Within HISS, the (010) facet of Rb2AgCl7 (space group C2/m) (t_film = 10.3 Å) (remark: doubtful: it includes the strain energy of another functional's geometry) is found to have a specific surface energy of 0.10 J m-2.